With r2SCAN+rVV10, we obtain for 1L MoS₂ contacted by Pb(110) an unrelaxed work of separation W_sep of 0.448 J/m², a vertical distance between the monolayer and the surface of 2.96 Å, a contact work function of 3.75 eV and a vacuum level change (sheet-covered minus bare surface) of 0.776 eV.
With r2SCAN+rVV10, we obtain for 1L PtTe₂ contacted by Mg(0001) an unrelaxed work of separation W_sep of 0.671 J/m², a vertical distance between the monolayer and the surface of 2.61 Å, a contact work function of 3.81 eV and a vacuum level change (sheet-covered minus bare surface) of 0.797 eV.
With r2SCAN+rVV10, we obtain for 1L SnS contacted by VS₂ an unrelaxed work of separation W_sep of 0.386 J/m², a vertical distance between the monolayer and the surface of 3.06 Å, a contact work function of 5.68 eV and a vacuum level change (sheet-covered minus bare surface) of -0.830 eV.
Calculations on 1L SnO contacted by Ga(010) with r2SCAN+rVV10 yield an unrelaxed work of separation W_sep of 0.897 J/m², a vertical distance between the monolayer and the surface of 2.42 Å, a contact work function of 4.87 eV and a vacuum level change (sheet-covered minus bare surface) of -1.03 eV.
With r2SCAN+rVV10, we obtain for 1L Bi₂Te₃ contacted by VSe₂ an unrelaxed work of separation W_sep of 0.271 J/m², a vertical distance between the monolayer and the surface of 3.44 Å, a contact work function of 5.23 eV and a vacuum level change (sheet-covered minus bare surface) of -0.218 eV.
With r2SCAN+rVV10, we obtain for 1L SnSe contacted by Pt(110) (remark: the sheet didn't stay whole) an unrelaxed work of separation W_sep of 3.27 J/m², a vertical distance between the monolayer and the surface of 1.65 Å, a contact work function of 5.40 eV and a vacuum level change (sheet-covered minus bare surface) of -1.26 eV.
Calculations on 1L WSSe (S side down) contacted by NiSi₂(111) with r2SCAN+rVV10 yield an unrelaxed work of separation W_sep of 0.360 J/m², a vertical distance between the monolayer and the surface of 3.13 Å, a contact work function of 4.55 eV and a vacuum level change (sheet-covered minus bare surface) of -0.732 eV.
With r2SCAN+rVV10, we obtain for 1L ZrSe₃ contacted by graphite an unrelaxed work of separation W_sep of 0.299 J/m², a vertical distance between the monolayer and the surface of 3.52 Å, a contact work function of 4.52 eV and a vacuum level change (sheet-covered minus bare surface) of 0.397 eV.
Calculations on 1L HfSe₂ contacted by In(101) with r2SCAN+rVV10 yield an unrelaxed work of separation W_sep of 0.470 J/m², a vertical distance between the monolayer and the surface of 3.08 Å, a contact work function of 3.92 eV and a vacuum level change (sheet-covered minus bare surface) of 0.942 eV.
With r2SCAN+rVV10, we obtain for 1L antimonene contacted by ZrN(100) (remark: the sheet didn't stay whole) an unrelaxed work of separation W_sep of 1.38 J/m², a vertical distance between the monolayer and the surface of 3.05 Å, a contact work function of 2.23 eV and a vacuum level change (sheet-covered minus bare surface) of 1.62 eV.
Calculations on 1L MoTe₂ contacted by Ta₂Se with r2SCAN+rVV10 yield an unrelaxed work of separation W_sep of 0.356 J/m², a vertical distance between the monolayer and the surface of 3.50 Å, a contact work function of 3.78 eV and a vacuum level change (sheet-covered minus bare surface) of 0.226 eV.
Calculations on monolayer PtS2 on NbC(100) with r2SCAN+rVV10 yield an unrelaxed work of separation W_sep of 1.19 J/m², a vertical distance between the monolayer and the surface of 2.64 Å, a contact work function of 3.70 eV and a vacuum level change (sheet-covered minus bare surface) of 1.24 eV.